Crystal & Symmetry & Theory & Theoretical band gap [eV] & experimental value \\
\hline
SrLa$_2$NbO$_6$ & R$\bar{3}$, #148 & PBEsol+DMFT & 0.52 & - \\
silica & C2/m, #12 & r²SCAN & 6.32 & SiO2 (amorphous, fused silica): band gap 9.0 eV (298 K) \\